Task: estimate the r²SCAN result for an In atom (bonded to 6 O; to 5 O without the defect; 2.66 Å from the defect) at interstitial H (charge +1; as a hydroxyl; nearest metals Zn at 2.3 Å, In at 2.7 Å, In at 2.7 Å, In at 2.8 Å and Zn at 3.0 Å) in amorphous InGaZnO4 quenched at 3 K/ps (remark: such values missed their lab check, which had only other elements; a learned potential made the glass).
Answer: quadrupole coupling C_Q of ¹¹⁵In 171 MHz and field-gradient asymmetry η 0.78